Computed values

Crystal  Space group  Case  Theory  Remark  Result  measured
rhombohedral Sc2GaAlO6  R3  neutral Sc monovacancy (V_Sc) (site 2 of 2), supercell of 40 atoms  DFT-PBEsol  -  total spin moment per cell 3 μB; largest on-site spin moment 0.339 μB  -
tetragonal AuSn2  I4/mmm  (0 0 1) surface, 12.9 Å thick  rev-vdW-DF2  -  surface energy σ 0.36 J m⁻²  -
trigonal Mn2ZnTe3  P-3m1  -  DFT-PBE  -  average DOS within approximately ±0.4 eV of the Fermi level 0.515 states/eV per atom; spin polarization near the Fermi level -4.83 %; largest on-site spin moment 3.980 μB  -
BaPb3  R-3m  (0001) surface, 22.6 Å film  DFT-PBE  -  average DOS within approximately ±0.2 eV of the Fermi level 0.490 states/eV per atom  -
hcp Ag  P6_3/mmc  (11-20) surface, 5.9 Å thick  DFT-PBE  doubtful  average DOS within approximately ±0.2 eV of the Fermi level 0.438 states/eV per atom  -
bcc In  -  -  DFT-PBE  doubtful  average DOS within approximately ±0.4 eV of the Fermi level 0.513 states/eV per atom  -
low cristobalite (SiO2)  -  (1 0 0) surface, 7.6 Å thick  DFT-PBEsol  -  surface energy σ 0.49 J m⁻²  SiO2 (amorphous): mean surface energy = 0.259 J/m² (296 K, heat of solution)
trigonal ordered Mg0.5Zn0.5O  P3m1  (11-20) surface, 4.9 Å thick  SevenNet-0+D3(BJ) (machine-learned potential)  -  surface energy σ 1.47 J m⁻²  -